Calculated properties

Compound & Space group & Case & Method & Remark & Result \\
\hline
FeCo2Ni & P4/mmm & on the lattice of FePt2Ni & r²SCAN & - & near-Fermi-level density of states (DOS, window half-width ≈ 0.2 eV) 0.766 states/eV per atom; spin polarisation near the Fermi level -70.12 %; maximum spin magnetic moment on a single atom 3.226 Bohr magnetons \\
TaNb2P3 & P-6m2 & - & DFT-LDA & doubtful & near-Fermi-level density of states (DOS, window half-width ≈ 0.2 eV) 0.221 states/eV per atom \\
In6Sn & C2/m, #12 & - & GGA-PBEsol & doubtful: the k-mesh, or the interpolation on it, may be too coarse & near-Fermi-level density of states (DOS, window half-width ≈ 0.2 eV) 0.442 states/eV per atom \\
C2SiV & P3m1, #156 & keeping the WSiC2 lattice & TPSS & - & near-Fermi-level density of states (DOS, window half-width ≈ 0.2 eV) 0.295 states/eV per atom \\
ordered In0.5Ga0.5SbN2 & Pm, #6 & - & DFT-LDA & - & near-Fermi-level density of states (DOS, window half-width ≈ 0.2 eV) 0.099 states/eV per atom \\
Co3Fe4Ni & Cmmm, #65 & [010] axis strained uniaxially by -1.5% & GGA-PBE & - & near-Fermi-level density of states (DOS, window half-width ≈ 0.2 eV) 1.002 states/eV per atom; spin polarisation near the Fermi level -70.53 %; maximum spin magnetic moment on a single atom 2.752 Bohr magnetons; strain energy 0.693 meV atom⁻¹; σ (uniaxial, tension positive) -1.237 GPa \\
AlAsP2Sb2 & P3m1, #156 & keeping the In2AlP2As lattice & GGA-PBE & - & near-Fermi-level density of states (DOS, window half-width ≈ 0.2 eV) 0.561 states/eV per atom \\
CoMo2NiSi2 & R-3m, #166 & - & DFT-LDA & - & near-Fermi-level density of states (DOS, window half-width ≈ 0.2 eV) 0.668 states/eV per atom \\
Bi2Ga2InP & P3m1, #156 & - & PBE+D3(BJ) & - & near-Fermi-level density of states (DOS, window half-width ≈ 0.2 eV) 0.168 states/eV per atom \\
TaNbS2Se2 & - & sheet & r²SCAN & - & near-Fermi-level density of states (DOS, window half-width ≈ 0.2 eV) 0.477 states/eV per atom \\
Au4Br2ClN3 & C2, #5 & [100] axis strained uniaxially by -1.5% & GGA-PBE & - & near-Fermi-level density of states (DOS, window half-width ≈ 0.2 eV) 0.273 states/eV per atom; strain energy 0.712 meV atom⁻¹; σ (uniaxial, tension positive) -0.681 GPa \\
CuHf & Pm-3m, #221 & - & GGA-PBEsol & - & near-Fermi-level density of states (DOS, window half-width ≈ 0.2 eV) 1.459 states/eV per atom; mean Fermi velocity ⟨vF⟩ 2.597 10⁵ m/s; Voigt–Reuss–Hill shear modulus 28.94 GPa; Hill-averaged Young's modulus 81.30 GPa; elastic stiffness constant C11 159.7 GPa; elastic stiffness constant C12 133.4 GPa \\
MoN2Nb & P-6m2, #187 & - & GGA-PBE & - & near-Fermi-level density of states (DOS, window half-width ≈ 0.2 eV) 0.413 states/eV per atom \\
TaNb3N4 & P-6m2 & +1.5% uniaxial strain along [0001] & GGA-PBE & - & near-Fermi-level density of states (DOS, window half-width ≈ 0.2 eV) 0.083 states/eV per atom \\
GeHfMn & P-62m, #189 & [0001] axis strained uniaxially by +1.5% & r²SCAN & - & near-Fermi-level density of states (DOS, window half-width ≈ 0.2 eV) 0.337 states/eV per atom; spin polarisation near the Fermi level 43.60 %; maximum spin magnetic moment on a single atom 3.090 Bohr magnetons \\
CsCl-type RuSi & Pm-3m & - & GGA-PBE & doubtful & near-Fermi-level density of states (DOS, window half-width ≈ 0.2 eV) 0.116 states/eV per atom \\
RuOs & Cmmm & on the lattice of RuFe & GGA-PBE & - & near-Fermi-level density of states (DOS, window half-width ≈ 0.2 eV) 1.573 states/eV per atom; mean Fermi velocity ⟨vF⟩ 3.938 10⁵ m/s; maximum spin magnetic moment on a single atom 0.000 Bohr magnetons \\
Mn6SnGe & P4/mmm & - & DFT-LDA & not the ground state & near-Fermi-level density of states (DOS, window half-width ≈ 0.2 eV) 1.276 states/eV per atom; spin polarisation near the Fermi level 28.21 %; maximum spin magnetic moment on a single atom 1.881 Bohr magnetons \\
BiCuH4 & R-3m, #166 & - & GGA-PBE & - & near-Fermi-level density of states (DOS, window half-width ≈ 0.2 eV) 0.261 states/eV per atom \\
AlCoCuIr & F-43m, #216 & - & r²SCAN & - & near-Fermi-level density of states (DOS, window half-width ≈ 0.2 eV) 0.673 states/eV per atom; mean Fermi velocity ⟨vF⟩ 3.816 10⁵ m/s; spin polarisation near the Fermi level -61.75 %; maximum spin magnetic moment on a single atom 1.450 Bohr magnetons \\
CoNO2Sr & P4/mmm, #123 & [110] axis strained uniaxially by +2.4% & WC & - & near-Fermi-level density of states (DOS, window half-width ≈ 0.2 eV) 0.706 states/eV per atom; maximum spin magnetic moment on a single atom 0.486 Bohr magnetons \\
Mo3Ti & R-3m, #166 & - & GGA-PBEsol & - & near-Fermi-level density of states (DOS, window half-width ≈ 0.2 eV) 0.785 states/eV per atom; mean Fermi velocity ⟨vF⟩ 5.461 10⁵ m/s \\
CuOSSr & Pm, #6 & [100] axis strained uniaxially by -1% & DFT-LDA & - & near-Fermi-level density of states (DOS, window half-width ≈ 0.2 eV) 0.361 states/eV per atom; strain energy 0.233 meV atom⁻¹; σ (uniaxial, tension positive) -0.436 GPa \\
Hf2Ag & I4/mmm & -1.5% biaxial strain in the (001) plane & AM05 & - & near-Fermi-level density of states (DOS, window half-width ≈ 0.2 eV) 0.446 states/eV per atom; mean Fermi velocity ⟨vF⟩ 4.750 10⁵ m/s; strain energy 4.121 meV atom⁻¹; average in-plane stress (tensile positive) -2.195 GPa \\